Relaxed structures from a DFT study of SiH(NMe2)3 adsorbed on a free monolayer of WS2

They can include metastable forms and reference structures, such as a clean host or a free molecule. Learned potentials proposed many of the starting structures, and made any amorphous part.

A slab (C6H19N3S32SiW16), relaxed in r2SCAN+rVV10 with the first atom held:
77
Lattice="12.6823 0 0 -6.3411 10.9832 0 0 0 24" pbc="T T F"
S 1.585 0.915 5
S 4.758 0.913 5.002
S 7.926 0.913 5.003
S 11.099 0.915 5.002
S 0.001 3.656 5.007
S 3.171 3.66 5.004
S 6.342 3.659 5.004
S 9.512 3.66 5.004
S -1.584 6.403 5.005
S 1.585 6.403 5.005
S 4.756 6.405 5.003
S 7.928 6.405 5.003
S -3.167 9.149 5.001
S 0.001 9.149 5.004
S 3.169 9.149 5.001
S 6.341 9.151 4.998
W 0.001 1.825 6.571
W 3.172 1.828 6.563
W 6.342 1.829 6.566
W 9.512 1.828 6.564
W -1.585 4.573 6.567
W 1.586 4.573 6.567
W 4.757 4.575 6.566
W 7.926 4.575 6.566
W -3.17 7.32 6.566
W 0.001 7.319 6.567
W 3.171 7.32 6.566
W 6.342 7.322 6.563
W -4.753 10.066 6.559
W -1.584 10.066 6.565
W 1.586 10.066 6.565
W 4.755 10.066 6.561
S 1.592 0.907 8.126
S 4.756 0.913 8.128
S 7.928 0.913 8.129
S 11.092 0.908 8.127
S 0.001 3.658 8.131
S 3.173 3.658 8.128
S 6.342 3.66 8.129
S 9.51 3.659 8.127
S -1.585 6.404 8.13
S 1.586 6.404 8.13
S 4.758 6.407 8.129
S 7.926 6.407 8.128
S -3.17 9.152 8.126
S 0 9.151 8.128
S 3.171 9.151 8.127
S 6.343 9.156 8.119
H 0.002 1.74 10.322
H 5.148 8.758 10.704
H 7.547 8.78 10.722
H 1.824 2.983 10.934
H 10.819 2.957 10.852
H -4.266 10.103 11.52
H 4.243 10.078 11.466
Si -0.022 1.001 11.607
H 9.343 2.289 11.563
C -5.147 9.465 11.581
C 5.129 9.451 11.557
N 6.327 10.265 11.589
H 3.275 2.348 11.723
C 10.381 2.581 11.778
C 2.221 2.615 11.882
N 1.458 1.473 12.337
N 11.147 1.46 12.276
H 10.349 3.411 12.498
H -5.068 8.848 12.487
H 5.033 8.841 12.467
H 2.195 3.443 12.605
H 9.613 0.58 13.427
H 2.959 0.617 13.547
C 10.647 0.938 13.529
C 1.914 0.951 13.606
H 1.308 0.095 13.906
H 11.258 0.098 13.863
H 10.654 1.701 14.32
H 1.855 1.706 14.403

A slab (C6H19N3S32SiW16), relaxed in r2SCAN+rVV10 with the first atom held:
77
Lattice="12.6823 0 0 -6.3411 10.9832 0 0 0 24" pbc="T T F"
S 1.585 0.915 5
S 4.753 0.915 5.005
S 7.924 0.913 5.004
S 11.097 0.916 5
S 0 3.661 5
S 3.166 3.659 5.006
S 6.337 3.659 5.002
S 9.507 3.659 4.997
S -1.586 6.409 4.998
S 1.584 6.405 5.005
S 4.752 6.405 5.002
S 7.924 6.406 5
S 6.337 9.15 4.998
S -3.169 9.151 4.998
S 0 9.153 5.004
S 3.168 9.152 5.004
W 0.001 1.831 6.564
W 3.168 1.828 6.569
W 6.34 1.83 6.566
W 9.511 1.83 6.563
W -1.59 4.577 6.556
W 1.581 4.575 6.569
W 4.754 4.575 6.564
W 7.923 4.575 6.562
W -3.172 7.321 6.562
W -0.002 7.322 6.565
W 3.169 7.322 6.566
W 6.338 7.321 6.562
W -4.758 10.063 6.556
W -1.587 10.066 6.565
W 1.584 10.068 6.567
W 4.755 10.068 6.563
S 1.582 0.901 8.123
S 4.756 0.913 8.129
S 7.928 0.916 8.129
S 11.1 0.917 8.121
S -0.014 3.666 8.122
S 3.17 3.661 8.13
S 6.339 3.661 8.127
S 9.51 3.662 8.123
S -1.589 6.404 8.125
S 1.583 6.408 8.129
S 4.755 6.406 8.127
S 7.924 6.406 8.124
S -3.175 9.151 8.125
S -0.002 9.151 8.129
S 3.172 9.154 8.129
S 6.341 9.151 8.124
H 1.411 2.642 10.281
H 10.075 1.747 10.668
H 4.913 10.645 10.693
H 3.378 1.646 10.828
H 1.592 4.843 10.819
H 10.778 3.176 11.446
C 10.663 2.096 11.528
H 0.301 5.815 11.541
H 6.49 10.524 11.494
H 3.525 0.046 11.569
C 11.845 0.001 11.554
N -0.725 1.446 11.568
Si 0.772 2.291 11.571
C 1.058 5.045 11.749
C 3.27 1.097 11.765
N 0.446 3.834 12.249
N 1.921 1.223 12.269
H 10.075 1.876 12.431
H 4.013 1.49 12.474
H 1.775 5.471 12.465
H 5 10.612 12.458
H -1.063 4.759 13.398
H -4.427 10.457 13.448
C 1.716 0.551 13.533
C -0.254 4.023 13.501
H -0.698 3.083 13.835
H 0.685 0.675 13.868
H 2.378 0.946 14.316
H 0.418 4.382 14.293

A slab (C6H19N3S32SiW16), relaxed in r2SCAN+rVV10 with the first atom held:
77
Lattice="12.6823 0 0 -6.3411 10.9832 0 0 0 24" pbc="T T F"
S 1.585 0.915 5
S 4.754 0.916 5.007
S 7.922 0.917 5.007
S 11.092 0.916 5.001
S -0.004 3.661 4.999
S 3.169 3.66 5.001
S 6.338 3.66 5.006
S 9.507 3.661 5.005
S -1.588 6.407 5.002
S 1.582 6.408 4.998
S 4.754 6.405 4.998
S 7.926 6.405 5.002
S -3.171 9.152 5.002
S -0.003 9.155 5.004
S 3.166 9.156 5
S 6.338 9.153 4.999
W -0.003 1.829 6.56
W 3.167 1.832 6.566
W 6.337 1.831 6.57
W 9.509 1.831 6.567
W -1.588 4.576 6.564
W 1.583 4.577 6.56
W 4.752 4.577 6.565
W 7.923 4.577 6.568
W -3.173 7.322 6.565
W -0.003 7.322 6.563
W 3.169 7.323 6.558
W 6.34 7.323 6.56
W -4.758 10.066 6.561
W -1.589 10.068 6.568
W 1.582 10.068 6.567
W 4.753 10.068 6.563
S 1.579 0.912 8.121
S 4.75 0.916 8.132
S 7.924 0.915 8.131
S 11.096 0.915 8.127
S -0.001 3.658 8.121
S 3.164 3.665 8.128
S 6.336 3.664 8.132
S 9.511 3.662 8.13
S -1.587 6.407 8.127
S 1.586 6.409 8.119
S 4.754 6.411 8.12
S 7.923 6.409 8.127
S -3.175 9.152 8.128
S -0.003 9.151 8.129
S 3.169 9.15 8.126
S 6.339 9.152 8.124
H 2.748 1.876 10.5
H 0.315 4.998 10.598
H 0.274 2.053 10.712
H 2.92 5.868 10.744
H 4.465 5.002 10.767
H 0.191 6.734 10.939
C -0.042 5.729 11.325
C 3.816 5.684 11.343
H -1.138 5.648 11.378
H 4.354 6.636 11.442
C 2.835 2.264 11.522
H 3.767 2.826 11.589
C 0.442 2.402 11.739
N 1.703 3.113 11.841
H -0.387 3.055 12.015
H 2.907 1.394 12.193
H 0.414 1.517 12.392
N 3.46 5.144 12.634
N 0.565 5.49 12.613
Si 1.906 4.462 12.895
H 5.317 4.208 13.057
H 0.471 7.482 13.334
C 4.599 4.92 13.495
C 0.169 6.462 13.612
H 5.14 5.857 13.679
H -0.92 6.462 13.744
H 1.898 4.152 14.353
H 4.274 4.522 14.457
H 0.625 6.227 14.575

A slab (C6H19N3S32SiW16), relaxed in r2SCAN+rVV10 with the first atom held:
77
Lattice="12.6823 0 0 -6.3411 10.9832 0 0 0 24" pbc="T T F"
S 1.585 0.915 5
S 4.755 0.916 5.002
S 7.926 0.916 5.004
S 11.096 0.915 5.003
S 0 3.664 5.004
S 3.17 3.664 5.004
S 6.341 3.664 5.002
S 9.513 3.661 5.004
S -1.584 6.408 5.007
S 1.585 6.41 5.008
S 4.753 6.409 5.006
S 7.926 6.409 5.003
S -3.171 9.153 5.004
S 0.001 9.153 5.007
S 3.169 9.153 5.008
S 6.34 9.153 5.004
W 0.001 1.832 6.563
W 3.17 1.831 6.564
W 6.34 1.833 6.564
W 9.511 1.831 6.567
W -1.586 4.577 6.568
W 1.585 4.578 6.568
W 4.755 4.578 6.566
W 7.928 4.578 6.564
W -3.171 7.324 6.567
W 0 7.323 6.571
W 3.17 7.324 6.571
W 6.34 7.323 6.566
W -4.756 10.069 6.565
W -1.586 10.069 6.566
W 1.584 10.07 6.57
W 4.756 10.069 6.567
S 1.585 0.917 8.127
S 4.754 0.916 8.126
S 7.923 0.92 8.129
S 11.101 0.916 8.125
S 0 3.66 8.13
S 3.17 3.661 8.128
S 6.344 3.664 8.123
S 9.511 3.66 8.129
S -1.588 6.407 8.132
S 1.585 6.407 8.133
S 4.757 6.407 8.132
S 7.925 6.409 8.127
S -3.171 9.154 8.129
S -0.002 9.156 8.133
S 3.17 9.156 8.133
S 6.341 9.153 8.129
H 9.571 1.27 10.5
H 5.816 2.095 10.671
H 8.836 5.029 10.72
H 4.729 3.488 10.81
H 7.092 4.744 10.861
H 1.255 10.84 10.925
C 5.092 2.583 11.323
H 4.228 1.913 11.444
H 9.783 2.761 11.428
C 7.969 5.121 11.394
C 9.444 1.726 11.49
H 7.815 6.193 11.58
C 7.545 0.312 11.924
N 8.054 1.67 11.893
H 6.503 0.303 12.247
H 10.108 1.183 12.181
N 5.698 2.89 12.596
N 8.156 4.399 12.632
H 1.779 10.653 12.606
Si 7.381 2.893 12.905
H -2.449 4.768 12.872
H 4.471 4.541 13.111
C 9.278 4.872 13.411
C 4.8 3.57 13.508
H 3.904 2.966 13.695
H 9.159 5.933 13.661
H 9.355 4.311 14.343
H 7.566 2.655 14.366
H 5.293 3.748 14.465
